First-principles data

Compound & Space group & Case & Method & Remark & Result \\
\hline
the gas-phase dissociation ZrHF3 → ZrF3 + H & - & - & r²SCAN-D4//ωB97X-D3(BJ) & not checked against measurements & bond dissociation energy at 0 K 3.04 eV \\
Ru & P6$_{3}$/mmc & migration of a substitutional Pd impurity atom into a neighboring V_Ru, 2.64 Å hop along (0.33, 0.67, 0.5) in fractional coordinates & r2SCAN & not checked against measurements & energy barrier 1.92 eV \\
gas-phase dissociation ZnMe(OiPr)⁻ → Zn(OiPr)⁻ + CH3 & - & - & ωB97M-V//ωB97X-D3(BJ) & not checked against measurements; the ion is at best metastable & dissociation energy at 0 K 1.31 eV \\
wurtzite ZnO with Be on 50% of the cation sites & - & stress-free, one quasi-random Zn24Be24O48 cell & r²SCAN+rVV10 & not checked against measurements; functionals disagree widely & electromechanical coupling kt² 2.1 % \\